First-principles data

DFT (r2SCAN) gives the (100) surface of MnFeOs2 [Ama2] (slab: large) a r²SCAN ΔE_ads(N) of -1.18 eV, a r²SCAN ΔE_ads(O) of -0.82 eV and an E_ads(N) − E_ads(O) (r2SCAN) of -0.36 eV.
DFT (r2SCAN) predicts that β-GaAlO3 has a depth of the in-gap state of the self-trapped hole of 1.91 eV and a self-trapping energy E_ST of a hole of 0.63 eV.
r²SCAN+U predicts that the (0001) surface of Ca2Fe10O17 (calcium iron oxide) [P321] has a surface energy per unit area of 2.25 J/m2.
DFT (r2SCAN) predicts that FeNiP6 (iron nickel phosphide) [C2/m] has a mean atomic volume of 14.4 Å^3/atom.
hybrid DFT (HSE06) predicts that KLiTa2W16Se6S30 [P-3m1] has a theoretical minimum direct energy gap of 1.75 eV.
DFT (r2SCAN) gives TiTa2AlB4 [P63/mmc] a mean atomic volume of 11.0 Å^3/atom.
DFT (r2SCAN) gives Hf4N (hafnium nitride) [P-3m1] a net magnetization of 0.00 μB/atom.
DFT (r2SCAN) gives DyTm3O6 (dysprosium thulium oxide) [R3] a r2SCAN high-frequency relative permittivity of 3.84.
DFT (r2SCAN) gives Rb2NaNbF6 (rubidium sodium niobium fluoride) [I4/mmm] a D_calc of 4.11 g/cm³, an energy relative to competing phases of 19 meV atom⁻¹ and an E_coh of 4.48 eV/atom.
DFT (r2SCAN) predicts that Sc4N3Br [R-3m] (remark: the magnetic order is undecided) has a maximum atomic magnetic moment μ_max of 0.11 Bohr magnetons, a magnetization of 0.06 T, an abs((N_↑ − N_↓)/(N_↑ + N_↓)) at E_F of 57 % and a magnetic energy difference ΔE = E_other − E_FM (lowest-energy other order) of 2 meV per magnetic atom.
DFT (r2SCAN) predicts that LaPaO4 (lanthanum protactinium oxide) [Fd-3m] has a D_calc of 8.50 g/cm³, an energy relative to competing phases of 22 meV atom⁻¹ and an E_coh of 7.58 eV/atom.
DFT (r2SCAN) predicts that the SrSi4O9 (010) surface [Pbcm] has a surface energy per unit area of 0.53 J/m2.
DFT (r2SCAN) gives BaSrCa5Bi2SiO6 [Cmcm] a net magnetization of 0.00 μB/atom.
r²SCAN+rVV10 predicts that PrSiC6 [P6/mmm] has a bulk modulus of 138 GPa.
DFT (r2SCAN) predicts that Lu6Os6Ga16Si (lutetium osmium gallium silicide) [Fm-3m] has a net magnetization of 0.00 μB/atom.
DFT (r2SCAN) predicts that ScTaMnFeSi2 [Pmc2_1] has a mean E_vac for a set of vacancies of 2.30 eV.
r²SCAN+rVV10 gives the (201) surface of Sr3SiO5 [P4/ncc] (remark: perhaps lowered by a distortion) a surface energy per unit area of 1.28 J/m2.
HSEsol predicts that Mg3MoO6 (magnesium molybdenum oxide) [R-3] has a theoretical minimum direct energy gap of 4.09 eV, a theoretical E_gap with SO coupling of 3.97 eV, a D_calc of 4.16 g/cm³ and an energy relative to competing phases of 56 meV atom⁻¹.
DFT (r2SCAN) gives SrGa2O4 (strontium gallium oxide) [I-4] a bulk modulus of 62 GPa.
DFT (r2SCAN) gives Pb3Ru4O13 (lead ruthenium oxide) [Pmma] a net magnetization of 0.00 μB/atom.
DFT-PBEsol predicts that Nb4SiS4 [I4/mcm] has a mean atomic volume of 26.8 Å^3/atom.
DFT (r2SCAN) predicts that Ba3Ga3NbSi2O14 [P321] has a modulus of elasticity in shear of 48 GPa and a tensile modulus of 124 GPa.
hybrid DFT (HSE06) predicts that MgBeSi2P4 [Pc] has a net magnetization of 0.00 μB/atom.
hybrid DFT (HSE06) gives K2PtAs2 (potassium platinum arsenide) [Cmcm] a theoretical minimum direct energy gap of 0.87 eV and a theoretical E_gap with SO coupling of 0.86 eV.